GGA-PBEsol gives rhombohedral ScInAl2S6 (R3) an elastic tensor component C13 of 61.04 GPa, an elastic tensor component C33 of 145.9 GPa, an elastic tensor component C44 of 39.40 GPa, a VRH Poisson's ratio of 0.311, a longitudinal acoustic velocity (polycrystalline average) of 6.393 km/s and a vt (polycrystal) of 3.345 km/s. PBE+D3(BJ)-ATM gives hexagonal In2GaAlS6 (P-6m2) an elastic tensor component C13 of 46.15 GPa, an elastic tensor component C33 of 150.3 GPa, an elastic tensor component C44 of 40.02 GPa, a VRH Poisson's ratio of 0.336, a longitudinal acoustic velocity (polycrystalline average) of 5.397 km/s and a vt (polycrystal) of 2.685 km/s. GGA-PBEsol predicts that trigonal Cd3ZnSe3Te (P3m1) has an elastic tensor component C13 of 35.41 GPa, an elastic tensor component C33 of 88.53 GPa, an elastic tensor component C44 of 13.56 GPa, a VRH Poisson's ratio of 0.355, a longitudinal acoustic velocity (polycrystalline average) of 3.612 km/s and a vt (polycrystal) of 1.714 km/s. r²SCAN+D3(BJ) predicts that hexagonal PI3 (P63) has an elastic tensor component C13 of 4.67 GPa, an elastic tensor component C33 of 11.90 GPa, an elastic tensor component C44 of 5.11 GPa and a VRH Poisson's ratio of 0.223.